Calculated properties

r²SCANh predicts that MgBe2N2 (P-3m1) has a net moment of 0.00 μB/atom.
r²SCAN predicts that MnCo2Ru (F-43m) has a net moment of 2.19 μB/atom.
r²SCAN+U predicts that Ce5AsTe2F8 (R3m) (remark: the magnetic order is undecided) has a net moment of 0.06 μB/atom.
r²SCAN+rVV10 predicts that BiCdO2Br (I4mm) has a net moment of 0.00 μB/atom.
r²SCAN gives CaTi2O5 (Pmmn) a net moment of 0.00 μB/atom.
r²SCAN+rVV10 predicts that Na2MgTe2 (Ibam) has a net moment of 0.00 μB/atom.
GGA-PBE predicts that potassium nonachlorodimolybdate(III) (K3Mo2Cl9) (R3) has a net moment of 0.00 μB/atom.
r²SCAN+rVV10 gives ScSn2F7 (Cmcm) a net moment of 0.00 μB/atom.
r²SCAN predicts that KCoMn2O6 (P63/mcm) has a net moment of 0.00 μB/atom.
GGA-PBE gives BaIr4B4 (P4_2/n) a net moment of 0.00 μB/atom.
r²SCAN predicts that LiTaTeO6 (P-42_1m) has a net moment of 0.00 μB/atom.
GGA-PBE gives Co5Sc2O12 (P-1) a net moment of 0.00 μB/atom.
r²SCAN gives LiTaS2 (P-6m2) a net moment of 0.00 μB/atom.
r²SCAN+rVV10 predicts that CoPdBr5 (C2/c) has a net moment of 0.00 μB/atom.
r²SCAN+rVV10 gives Rb4BaAs2 (Pnma) a net moment of 0.00 μB/atom.
r²SCAN+rVV10 gives barium orthothiophosphate (Ba3P2S8) (P-3m1) a net moment of 0.00 μB/atom.